{"formula": "Na4BaTe2", "sg": "P21/m, No. 11", "xc": "r2SCAN+rVV10", "mass density [g/cm^3]": 3.11, "decomposition energy ΔEd (compound minus competing phases) [meV/atom]": 35, "atomization energy per atom [eV/atom]": 2.72, "density of states at the Fermi level [per eV per atom]": 0.15}
{"formula": "CuIn4", "sg": "Im-3m, No. 229", "xc": "r²SCAN", "volume [Å³/atom]": 24.2}
{"formula": "Gd2IrPtH4", "sg": "Amm2", "xc": "r²SCAN", "mass density [g/cm^3]": 11.52, "decomposition energy ΔEd (compound minus competing phases) [meV/atom]": 33, "atomization energy per atom [eV/atom]": 4.53, "density of states at the Fermi level [per eV per atom]": 0.22}
{"formula": "BaSi2B2O8", "sg": "P321, No. 150", "xc": "r²SCAN", "remark": "without LO-TO splitting", "top zone-centre optical mode [cm⁻¹]": 1299}
{"formula": "ThBeGa2B", "sg": "I4mm, No. 107", "xc": "linear response in PBEsol", "electron-phonon coupling constant λ": 0.41}
{"formula": "CsPb2Nb3O10", "sg": "Pmc21, No. 26", "xc": "r²SCAN", "r2SCAN high-frequency relative permittivity": 4.92}
{"formula": "InGaSbSe2", "sg": "R-3m, No. 166", "xc": "r2SCAN+rVV10", "mass density [g/cm^3]": 5.35, "atomization energy per atom [eV/atom]": 3.26}
{"formula": "HfNCl", "sg": "Pmmn", "xc": "r2SCAN+D4", "enthalpy of formation [eV/atom]": -2.16}